Task: estimate the DFT-HSE06 result for Pt_Ga in InGaZnO4 (indium gallium zinc oxide) (P2/m, #10) (chemically ordered cations, lowest-energy relaxed structure in each charge state) (remark: not checked against measurements).
Answer: change in charged-state formation energy at EF = VBM, q = +1, hydrostatic ΔV/V = -1.5% 117 meV, change in charged-state formation energy at EF = VBM, q = +1, hydrostatic ΔV/V = +1.5% -116 meV, E_form(ε_biax = -2%) − E_form(ε_biax = 0), (001) plane, q = +1, EF = EV 45 meV, E_form(ε_biax = +2%) − E_form(ε_biax = 0), (001) plane, q = +1, EF = EV -52 meV, change in defect formation energy at -1% strain under uniaxial stress along [100], charge state +1, Fermi level at the VBM -58 meV and change in defect formation energy at +1% strain under uniaxial stress along [100], charge state +1, Fermi level at the VBM 53 meV

Q: What does DFT-HSE06 give for interstitial Pt in 4H-SiC (P63mc) (in its lowest form at each charge) (remark: not checked against measurements)?
A: The change in charged-state formation energy at EF = VBM, q = +2, hydrostatic ΔV/V = -1.5% is 460 meV, the change in charged-state formation energy at EF = VBM, q = +2, hydrostatic ΔV/V = +1.5% is -445 meV, the E_form(ε_biax = -2%) − E_form(ε_biax = 0), (001) plane, q = +2, EF = EV is 1277 meV, the E_form(ε_biax = +2%) − E_form(ε_biax = 0), (001) plane, q = +2, EF = EV is -857 meV, the formation enthalpy change of the defect in charge state +2 with uniaxial loading along [100] to -1% strain, preferred orientation, Fermi energy at the valence-band edge is 339 meV and the formation enthalpy change of the defect in charge state +2 with uniaxial loading along [100] to +1% strain, preferred orientation, Fermi energy at the valence-band edge is -156 meV.

Q: What does DFT-HSE06 give for the P_Ge-F_i complex in diamond-cubic Ge (global-minimum configuration found for each charge state)?
A: The change in defect formation energy at -1.5% volumetric strain under hydrostatic deformation, charge state 0 is 19 meV, the change in defect formation energy at +1.5% volumetric strain under hydrostatic deformation, charge state 0 is -20 meV, the formation energy relative to the unstrained crystal at -2% biaxial strain in the (001) plane, most stable orientation, defect charge 0 is 30 meV, the formation energy relative to the unstrained crystal at +2% biaxial strain in the (001) plane, most stable orientation, defect charge 0 is -38 meV, the E_form(ε = -1%) − E_form(ε = 0), uniaxial σ ∥ [110], q = 0, lowest-energy orientation is 5 meV and the E_form(ε = +1%) − E_form(ε = 0), uniaxial σ ∥ [110], q = 0, lowest-energy orientation is -13 meV.

Q: What does DFT-HSE06 give for the V_B-H_i complex in c-BAs (global-minimum configuration found for each charge state) (remark: not checked against measurements)?
A: The change in charged-state formation energy at EF = VBM, q = -2, hydrostatic ΔV/V = -1.5% is 29 meV, the change in charged-state formation energy at EF = VBM, q = -2, hydrostatic ΔV/V = +1.5% is -37 meV, the change in defect formation energy at +2% biaxial strain in the (001) plane, most favorable orientation, charge state -2, Fermi level at the VBM is -492 meV and the formation enthalpy change of the defect in charge state -2 with uniaxial loading along [110] to +1% strain, preferred orientation, Fermi energy at the valence-band edge is -124 meV.

Task: estimate the DFT-HSE06 result for the B_Mg-V_Mg complex in rock-salt MgO (global-minimum configuration found for each charge state) (remark: the supercell may bias an open shell's anisotropy; not checked against measurements).
Answer: change in defect formation energy at -1.5% volumetric strain under hydrostatic deformation, charge state 0 16 meV, change in defect formation energy at +1.5% volumetric strain under hydrostatic deformation, charge state 0 -30 meV, formation energy relative to the unstrained crystal at -2% biaxial strain in the (001) plane, most stable orientation, defect charge 0 -76 meV, E_form(ε = -1%) − E_form(ε = 0), uniaxial σ ∥ [110], q = 0, lowest-energy orientation -46 meV and E_form(ε = +1%) − E_form(ε = 0), uniaxial σ ∥ [110], q = 0, lowest-energy orientation -49 meV

Q: What does DFT-HSE06 give for V_Al in theta-Al2O3 (global-minimum configuration found for each charge state) (remark: a doubtful state; not checked against measurements)?
A: The change in charged-state formation energy at EF = VBM, q = -3, hydrostatic ΔV/V = -1.5% is -24 meV, the change in charged-state formation energy at EF = VBM, q = -3, hydrostatic ΔV/V = +1.5% is 6 meV, the E_form(ε_biax = -2%) − E_form(ε_biax = 0), (001) plane, q = -3, EF = EV is -536 meV, the E_form(ε_biax = +2%) − E_form(ε_biax = 0), (001) plane, q = -3, EF = EV is 356 meV, the change in defect formation energy at -1% strain under uniaxial stress along [100], charge state -3, Fermi level at the VBM is 24 meV and the change in defect formation energy at +1% strain under uniaxial stress along [100], charge state -3, Fermi level at the VBM is -32 meV.

Q: What does DFT-HSE06 give for F on O's site next to Mg on Ga's site in beta-Ga2O3 (C2/m) (in its lowest form at each charge) (remark: not checked against measurements)?
A: The change in defect formation energy at -1.5% volumetric strain under hydrostatic deformation, charge state 0 is 59 meV, the change in defect formation energy at +1.5% volumetric strain under hydrostatic deformation, charge state 0 is -63 meV, the strain-induced shift in formation energy under -2% in-plane biaxial strain on (001), charge state q = 0 is 112 meV, the strain-induced shift in formation energy under +2% in-plane biaxial strain on (001), charge state q = 0 is -134 meV, the formation energy relative to the unstrained crystal at -1% strain under [100] uniaxial stress, defect charge 0 is 11 meV and the formation energy relative to the unstrained crystal at +1% strain under [100] uniaxial stress, defect charge 0 is -12 meV.

Task: estimate the DFT-HSE06 result for the F_O-F_O complex in alpha-quartz SiO2 (global-minimum configuration found for each charge state) (remark: not checked against measurements).
Answer: change in defect formation energy at -1.5% volumetric strain under hydrostatic deformation, charge state 0 30 meV, change in defect formation energy at +1.5% volumetric strain under hydrostatic deformation, charge state 0 -24 meV, strain-induced shift in formation energy under -2% in-plane biaxial strain on (001), charge state q = 0 49 meV, E_form(ε = -1%) − E_form(ε = 0), uniaxial σ ∥ [100], q = 0, lowest-energy orientation -16 meV and E_form(ε = +1%) − E_form(ε = 0), uniaxial σ ∥ [100], q = 0, lowest-energy orientation -60 meV